crystal  system  theory  remark  result
α-quartz silica  F at the O position paired with H in an interstitial position, charge -1, spin 1/2, about C1 symmetry, nucleus: F with 1 Si at 1.68 Å, part of the defect, 2.79 Å from the atom with the most spin  HSE06  this charge is never the stable one; in a test radical the isotropic part was over 25% off the all-electron value  smallest-magnitude principal value of the ¹⁹F hyperfine tensor -13.6 MHz; ¹⁹F hyperfine A-tensor eigenvalue with the second-largest absolute value -19.2 MHz; largest-magnitude principal value of the ¹⁹F hyperfine tensor 149 MHz; core-electron contribution A_1c to the ¹⁹F Fermi contact term -32.9 MHz
InGaZnO4 in the amorphous phase  Zn atom (bonded to 5 O; 2.78 Å from the defect) at interstitial H (charge -1; as a hydroxyl; nearest metals Ga at 2.3 Å, Ga at 2.5 Å, Zn at 2.8 Å, In at 2.9 Å and In at 3.0 Å)  r2SCAN  such values missed their lab check; a learned potential made the glass; it may ionize in a larger cell; metals trap two of the electrons, and in HSE06 such forms are almost never as stable as charge +1; includes a lasting rearrangement of the glass  C_Q (e²qQ/h) of ⁶⁷Zn -28.0 MHz; quadrupolar asymmetry parameter η_Q 0.53
clean Si(001)-(2×1) surface  band of the antisymmetric Ge-H stretch of GeH2 bonded to Ge (one mode per cell) at the reacting site after the step Ge2H6(g) → Ge2H5* + H* (at neighbouring atoms of two dimers in one row (bare Si and bare Si)), cell area 2.4 nm²  PBEsol  the product may have lower forms  vibrational frequency in the harmonic approximation 2108 cm^-1
antipolar orthorhombic (Pbca) HfO2  clamped to the polar phase's (001) plane at -3% biaxial strain, in its own lowest orientation  HSE06 on r2SCAN+rVV10 geometries  not checked against measurements  highest occupied level relative to that of the polar Pca2_1 film, aligned at the anions -0.27 eV; conduction band edge relative to that of the polar Pca21 film, with levels aligned at the anions -0.25 eV